Simulation summary

Zr2NbMo3 in R-3m by DFT (r2SCAN) -> E_f -0.1 eV atom⁻¹
Li2CaSiSe4 in I-4 by OFR2 -> E_f -1.1 eV atom⁻¹
KYPo2 in P6_3/mmc by DFT (PBEsol) -> E_f -1.1 eV atom⁻¹
nickel germanide (NiGe) in P4/nmm by BLYP -> E_f -0.1 eV atom⁻¹
Ga2SeTe2 in Cc by WC (remark: doubtful: it includes the strain energy of another functional's geometry) -> E_f -0.4 eV atom⁻¹
CsTlPb2Cl6 in R3 by DFT (r2SCAN) -> E_f -1.5 eV atom⁻¹
ordered ZnSn0.5Si0.5P2 in I-4 by DFT (LDA) -> E_f -0.3 eV atom⁻¹
BaSrSn2N4 in I-4 by PBEsol+D3(BJ)-ATM -> E_f -0.5 eV atom⁻¹
ordered BaHf0.5Ti0.5RhP2 in C222 by AM05 -> E_f -1.1 eV atom⁻¹
CsAg2Cl3 in Immm by SevenNet-0+D3(BJ) (machine-learned potential) -> E_f -1.1 eV atom⁻¹
CaAlInO4 in P2_1/m by rMS-RPBEl -> E_f -2.3 eV atom⁻¹
Al2NP in P-4m2 by DFT (PBEsol) -> E_f -0.8 eV atom⁻¹
costibite CoSbS in Pmn21 by AM05 (remark: doubtful: it includes the strain energy of another functional's geometry) -> E_f -0.4 eV atom⁻¹
Sc2RhZn in Fm-3m by optPBE-vdW -> E_f -0.7 eV atom⁻¹
Al2InGaTe2SeS in Cm by r²SCAN+D3(BJ) -> E_f -0.6 eV atom⁻¹
LaY4Ta2O12 in Cm by SevenNet-l3i5 (machine-learned potential) -> E_f -3.3 eV atom⁻¹
Y2AsTe in R-3m by DFT (r2SCAN) -> E_f -1.8 eV atom⁻¹
CrMoIr8 in P4/m by DFT (r2SCAN) -> E_f -0.2 eV atom⁻¹
hafnium(IV) nitride (Hf3N4) in C2/m by DFT (r2SCAN) -> E_f -1.9 eV atom⁻¹
Mo2IrRh in P4/mmm by hybrid DFT (HSE06) (remark: doubtful: it includes the strain energy of another functional's geometry) -> E_f -0.3 eV atom⁻¹
TaAsSe in Pbcm by DFT (LDA) (remark: doubtful: it includes the strain energy of another functional's geometry) -> E_f -0.4 eV atom⁻¹
HfTi2FeOs2Al6 in Imm2 by DFT (r2SCAN) -> E_f -0.5 eV atom⁻¹
BeZnSi2Sb3P in P1 by hybrid DFT (HSE06) -> E_f -0.1 eV atom⁻¹
YNi4Al in Cmmm by PET-OMat-S (machine-learned potential) -> E_f -0.5 eV atom⁻¹
Sr2Si3Al5 in P-4m2 by DFT (PBEsol) -> E_f -0.2 eV atom⁻¹
Ba3S2Te in P-3m1 by PET-OMAD-S (machine-learned potential) -> E_f -2.0 eV atom⁻¹
Sr2FeO2Cl2 in I4/mmm by r²SCAN-L (remark: doubtful: it includes the strain energy of another functional's geometry) -> E_f -2.4 eV atom⁻¹
antiperovskite Cu3ZnN by SevenNet-0 (machine-learned potential) -> E_f 0.2 eV atom⁻¹
Sr4CdAg3In4 in Pm by DFT (r2SCAN) -> E_f -0.5 eV atom⁻¹
Pt4Sn in I4/m by DFT (LDA) -> E_f -0.2 eV atom⁻¹
ordered Si0.5Sn0.5 in P3m1 by revTPSS -> E_f 0.2 eV atom⁻¹
TaZr3Ti2N6 in P-3m1 by DFT (PBEsol) -> E_f -1.8 eV atom⁻¹